According to DFT-HSE06, GaB2 (P6/mmm) (on the lattice of AlB2) has a theoretical energy band gap of 0.00 eV. At the DFT-PBEsol level, SnSr2O2SeS (Cm) (+1% biaxial strain in the (100) plane) shows a V/N of 20.6 Å³ per atom.